{"formula": "triclinic RbSO4F", "sg": "P-1", "xc": "optPBE-vdW", "calculated gap between the highest occupied and lowest unoccupied levels [eV]": 2.918}
{"formula": "hexagonal Hf3Zr7Ga3Sb3", "sg": "P-62m", "case": "neutral gallium antisite on the hafnium site, 32-atom supercell, referenced to the pure elements", "xc": "DFT (PBEsol)", "formation energy E_f [eV]": 1.53}
{"formula": "cubic Co4InO8(001) surface", "sg": "F-43m", "case": "thickness t = 4.1 Å", "xc": "HSE12", "remark": "doubtful: this k-mesh is coarse for a metal", "ionization potential (IP) [eV]": 7.73}
{"formula": "tetragonal Cs2OsO2Cl4", "sg": "I4/mmm", "xc": "MACE-MPA-0 (machine-learned potential)", "lowest optical-branch frequency at the BZ center (negative for an imaginary mode) [cm^-1]": -25.76}
{"formula": "CaLaZnIn", "case": "film with its surfaces parallel to the (110) planes, thickness: approx. 8 Å", "xc": "GAM", "electron work function [eV]": 3.24}
{"formula": "monoclinic Hf2WTiO8", "sg": "Pm", "xc": "r2SCAN meta-GGA", "remark": "doubtful", "density of states N(E) averaged over approximately E_F ± 0.4 eV [states/eV per atom]": 0.190, "spin polarization near the Fermi level [%]": 95.37}
{"formula": "rhombohedral KSr2InBr6", "sg": "R3", "case": "neutral strontium vacancy defect (site 1 of 2), 30-atom supercell, referenced to the pure elements", "xc": "vdW-DF-cx", "remark": "doubtful: it includes the strain energy of another functional's geometry", "formation energy E_f [eV]": 5.22}
{"formula": "tetragonal Mg2SSe(110) surface", "sg": "I-42d", "case": "thickness t = 12.3 Å", "xc": "r2SCAN meta-GGA", "E_surf [J/m^2]": 0.60}
{"formula": "orthorhombic Sc2BiSbO8(010) surface", "sg": "Cmmm", "case": "thickness t = 3.5 Å", "xc": "r²SCAN+D3(BJ)-ATM", "ionization potential (IP) [eV]": 6.77}
{"formula": "orthorhombic HfAu4Ga", "sg": "Cmmm", "xc": "r2SCAN meta-GGA", "unit-cell parameter a [Å]": 4.940, "unit cell dimension b [Å]": 8.696, "c [Å]": 4.931, "crystal density [g cm⁻³]": 16.25, "average nearest-neighbor distance ⟨d_NN⟩ [Å]": 2.847, "minimum nearest-neighbour distance [Å]": 2.841}
{"formula": "hexagonal MgScNi(10-10) surface", "sg": "P-62m", "case": "thickness t = 12.1 Å", "xc": "optPBE-vdW", "calculated E_gap [eV]": 0.00}
{"formula": "tetragonal Cd5Hg3Te8", "sg": "P-4", "case": "neutral cadmium vacancy defect (site 2 of 4), 32-atom supercell, referenced to the pure elements", "xc": "DFT-LDA", "remark": "doubtful: it includes the strain energy of another functional's geometry", "formation energy E_f [eV]": 2.50}